the reaction CH3OH* → CH3O* + H* on Ru(0001) precovered with 1.9 (Cp) per nm², 1.59 nm² cell; RPBE//rev-vdW-DF2 (remark: the reactant is unbound in this method, so this means little); forward activation barrier from the adsorbed reactant 0.51 eV
the reaction cyclo[CCCH2CH2CCCH2CH]* → cyclo[CCCH2CH2CCCHCH]* + H* on Ir(100); r²SCAN+rVV10//rev-vdW-DF2 (remark: the same calculation in rev-vdW-DF2 missed its lab check); forward activation barrier from the adsorbed reactant 1.06 eV